Si2CGe in Cm, No. 8, (010) in-plane biaxial strain of -2.4% | GFN1-xTB (tight binding) | density of electronic states g(E) within roughly 0.4 eV on either side of the Fermi level: 0.123 states/eV per atom
Ti12In2TlSn in P-6m2, No. 187 | MACE-MPA-0 (machine-learned potential) | shear modulus (VRH average): 16.57 GPa | isotropic Young's modulus in the Voigt–Reuss–Hill (VRH) scheme: 47.35 GPa | elastic constant C11: 136.4 GPa | elastic constant C12: 130.6 GPa | elastic constant C13: 67.08 GPa | elastic constant C33: 194.8 GPa